Formula & Space group & Case & Method & Remark & Result \\
\hline
GaLi$_{2}$Pt & No. 216 & r2SCAN-optimized geometry & PBEsol + Boltzmann transport with a constant mean free path & not checked against measurements & orbital MR (B ⊥ I, Bλ = 100 T nm, three-axis average) 0.36 %; orbital MR (B ⊥ I, Bλ = 1000 T nm, three-axis average) 16 %; orbital Δρ$_{∥}$/ρ$_{0}$ averaged over three axes at Bℓ = 100 T·nm 0.21 %; orbital Δρ$_{∥}$/ρ$_{0}$ averaged over three axes at Bℓ = 1000 T·nm 7.1 % \\
HfO$_{2}$/GaAs(110) stack & - & model's 2 Hf atoms bonded to five O in the amorphous HfO2 in a stack & PBEsol on HSE06 geometries & atoms' shifts narrowly missed their lab check; one small model of the interface; the frozen core made Hf's shifts 21% too large in test molecules & average initial-state hafnium 4f core-level binding energy shift with respect to the mean line position within the amorphous HfO$_{2}$ -0.31 eV; lowest initial-state contribution to the hafnium 4f chemical shift from the mean peak position inside the amorphous HfO$_{2}$ -0.65 eV; maximum Hf 4f binding-energy shift in the initial-state approximation, referenced to the mean in the amorphous HfO$_{2}$ interior 0.04 eV \\
dmap adsorbed on Cu(111) & - & dmap: 1-dimethylamino-2-propoxide & optB88-vdW//rev-vdW-DF2 & the same calculation in rev-vdW-DF2 missed its lab check & formation energy referenced to gas-phase CH$_{4}$, H$_{2}$O, NH$_{3}$ and H$_{2}$ 3.44 eV \\
H$_{2}$O$_{2}$ adsorbed on Mo(110)-(2×1)-O with 0.5 ML O in threefold hollows & - & coverage 0.89 per nm², reacted: split into 2 × OH (on Mo), 1 O-O bond opened & RPBE & not checked against measurements; other products may be lower & E$_{ads}$ for reactive adsorption from the gas phase (negative if exothermic) -4.87 eV \\
OH-covered a-SiO$_{2}$ with 4.1 OH nm⁻² & - & reaction O-H* + SiH3(NiPr2) → O-SiH3* + HNiPr2 (first ligand exchange), surface cell area 1.45 nm² & ωB97M-V//r²SCAN+rVV10 with a CCSD(T) cluster correction & not checked against measurements; one patch of a glass that a learned potential made; the reference surface relaxed to a lower form & reactant adsorption energy (negative if bound) -1.09 eV; reaction energy from separated reactants to separated products -0.72 eV; reaction energy ΔE, separated reactants → adsorbed products (before desorption) -1.27 eV; ΔE$_{des}$ of the gaseous product 0.54 eV \\
the aqueous conversion of [TiO(C2H5NO2)(H2O)4]²⁺ (distorted octahedral, singlet, ligand bound by 1 carboxyl O, protonated at amine N) to [Ti(C2H6NO2)(OH)3(H2O)2]²⁺ (octahedral, singlet, ligand bound by 1 carboxyl O, protonated at amine N and carboxyl O) & - & balanced by liquid water; ligand, in any protonation state: glycinate & ωB97M-V/SMD//B3LYP-D4 with no outer waters & not checked against measurements & standard free energy change ΔG° at 25 °C 1.0 kJ/mol \\
amorphous In-Ga-Zn-O (In:Ga:Zn = 1:4:1) & - & Ga atom (bonded to 4 O; 3.43 Å from the defect) at interstitial H (charge +1; as a hydroxyl; nearest metals Ga at 2.5 Å, Ga at 2.5 Å, Ga at 2.7 Å, Ga at 2.7 Å and Ga at 2.8 Å) & r2SCAN meta-GGA & not checked against measurements; a learned potential made the glass; without the cell's charged background, about 0.2 eV higher per unit of positive charge; with the core hole its sign may differ & initial-state Ga 1s binding energy relative to the average for gallium in the defect-free film -0.23 eV; initial-state ΔBE(Ga 1s) vs. the same atom without the defect 0.08 eV \\
β-Ga$_{2}$O$_{3}$ & - & Si interstitial (Si$_{i}$) & r2SCAN meta-GGA & this charge state isn't settled & distance between Si and its nearest neighbor O in the +4 charge state 1.62 angstrom; distance between Si and its nearest neighbor O in the +3 charge state 1.65 angstrom; distance between Si and its nearest neighbor O in the +2 charge state 1.68 angstrom \\